DFT results

According to RPBE on r2SCAN geometries, Zr dissolved in trigonal tantalum heminitride [P-31m] (rich limits set by the pure elements or spontaneous vacancies, ignoring other compounds) (remark: the same calculation in r2SCAN missed its lab check) has a Ta-rich equilibrium activation enthalpy of diffusion via V_Ta, with its most stable site as the zero of energy of 5.67 eV and a Q (V_Ta mechanism, equilibrium, N-rich, from the most stable site) of 4.49 eV.